| Crystal | Case | Functional | Remark | Result |
|---|---|---|---|---|
| amorphous Ga-Zn mixed oxide with a molar Ga-to-Zn ratio of 2:1 | O atom (bonded to 1 Ga and 2 Zn; 3.64 Å from the defect) at interstitial H (charge -1; as a hydroxyl; nearest metals Ga at 2.4 Å, Ga at 2.4 Å, Ga at 2.7 Å, Zn at 2.8 Å and Ga at 3.1 Å) | LAK on r2SCAN geometries | such values missed their lab check; a learned potential made the glass; metals trap two of the electrons; includes a lasting rearrangement of the glass; the sign means little, as η is near 1 | quadrupole coupling C_Q of ¹⁷O -4.16 MHz |
| amorphous oxide with a metal composition of In:Ga:Zn = 1:4:1 | O atom (bonded to 1 In and 2 Ga at 1.85 to 2.27 Å), pristine structure from quench run 3 | HSE06 on r2SCAN geometries | such values missed their lab check; a learned potential made the glass; the sign means little, as η is near 1 | quadrupole coupling C_Q of ¹⁷O -6.37 MHz |
| amorphous In-Zn oxide (In:Zn = 2:1) | O atom (neighbours In at 2.08 Å (which has 6 O), In at 2.10 Å (5 O), In at 2.23 Å (3 O); 2.43 Å from the defect) at an O vacancy with one H 3.1 Å away (charge -1; as H on metal; the missing O was bonded to 3 In; the metals nearest to the vacant site are In at 1.5 Å, In at 2.1 Å, In at 2.4 Å, Zn at 2.4 Å and In at 3.6 Å) | HSE06 on r2SCAN geometries | such values missed their lab check; a learned potential made the glass; it may ionize in a larger cell; metals trap two of the electrons, and in HSE06 such forms are almost never as stable as charge +1; includes a lasting rearrangement of the glass | quadrupole coupling C_Q of ¹⁷O 5.57 MHz; field-gradient asymmetry η 0.28 |
| amorphous In-Zn oxide (In:Zn = 5:1) | O atom (bonded to 4 In at 2.12 to 2.38 Å) (the higher in coupling of 2 such), defect-free, quenched sample 7 | r²SCAN | such values missed their lab check; a learned potential made the glass | quadrupole coupling C_Q of ¹⁷O -1.26 MHz; field-gradient asymmetry η 0.27 |
| amorphous In-Ga mixed oxide with a molar In-to-Ga ratio of 1:2 | O atom (bonded to 1 In and 2 Ga; 2.69 Å from the defect) at interstitial H (charge -1; as H on metal; nearest metals Ga at 1.5 Å, Ga at 1.9 Å, Ga at 2.8 Å, In at 3.0 Å and Ga at 3.1 Å) | r²SCAN | such values missed their lab check; a learned potential made the glass; usually not the lowest form at this charge | quadrupole coupling C_Q of ¹⁷O 5.18 MHz; field-gradient asymmetry η 0.68 |
| amorphous Ga-Zn mixed oxide with a molar Ga-to-Zn ratio of 1:1 | O atom (bonded to 3 Ga; 3.25 Å from the defect) at an O vacancy holding one H (charge -1; as H on metal; the missing O was bonded to 2 Ga and 1 Zn; nearest metals Ga at 1.9 Å, Zn at 2.1 Å, Ga at 2.6 Å, Zn at 3.0 Å and Zn at 3.1 Å) | HSE06 on r2SCAN geometries | such values missed their lab check; a learned potential made the glass; metals trap two of the electrons | quadrupole coupling C_Q of ¹⁷O 5.19 MHz |
| amorphous Ga-Zn mixed oxide with a molar Ga-to-Zn ratio of 1:5 | O atom (bonded to 1 Ga and 2 Zn; 2.64 Å from the defect) at an O vacancy holding two H (charge 0; as two H on metals; the missing O was bonded to 1 Ga and 3 Zn; nearest metals Zn at 1.6 Å, Ga at 2.0 Å, Zn at 2.2 Å, Zn at 2.3 Å and Ga at 3.3 Å) | LAK on r2SCAN geometries | such values missed their lab check; a learned potential made the glass | quadrupole coupling C_Q of ¹⁷O 5.26 MHz |
| amorphous In-Ga mixed oxide with a molar In-to-Ga ratio of 2:1 | O atom (bonded to 3 In and 1 Ga; 3.24 Å from the defect) at an O vacancy holding one H (charge -1; as H on metal; the missing O was bonded to 2 In and 1 Ga; nearest metals Ga at 1.8 Å, In at 2.0 Å, In at 2.4 Å, In at 3.4 Å and In at 3.5 Å) | r²SCAN | such values missed their lab check; a learned potential made the glass; it may ionize in a larger cell; metals trap two of the electrons, and in HSE06 such forms are almost never as stable as charge +1; includes a lasting rearrangement of the glass | quadrupole coupling C_Q of ¹⁷O 4.15 MHz; field-gradient asymmetry η 0.70 |
| amorphous In-Ga oxide (In:Ga = 1:5) | O atom (bonded to 2 In and 1 Ga; 3.26 Å from the defect) at interstitial H (charge +1; as a hydroxyl; nearest metals Ga at 2.4 Å, Ga at 2.6 Å, Ga at 2.7 Å, In at 2.8 Å and In at 2.9 Å) | r²SCAN | such values missed their lab check; a learned potential made the glass | quadrupole coupling C_Q of ¹⁷O 6.00 MHz; field-gradient asymmetry η 0.37 |
| amorphous oxide with a metal composition of In:Ga:Zn = 2:3:1 | O atom (bonded to 3 In and 1 Ga; 2.33 Å from the defect) at an O vacancy (charge +2; the missing O was bonded to 4 In; nearest metals In at 2.2 Å, In at 2.4 Å, In at 2.6 Å, Ga at 2.7 Å and In at 2.8 Å) | LAK on r2SCAN geometries | such values missed their lab check; a learned potential made the glass | quadrupole coupling C_Q of ¹⁷O 4.29 MHz |
| amorphous Ga-Zn mixed oxide with a molar Ga-to-Zn ratio of 1:2 | O atom (bonded to 4 Zn; 2.66 Å from the defect) at interstitial H (charge -1; as H on metal; nearest metals Zn at 1.6 Å, Zn at 1.7 Å, Zn at 2.3 Å, Zn at 2.5 Å and Ga at 2.9 Å) | HSE06 on r2SCAN geometries | such values missed their lab check; a learned potential made the glass; usually not the lowest form at this charge | quadrupole coupling C_Q of ¹⁷O 3.31 MHz |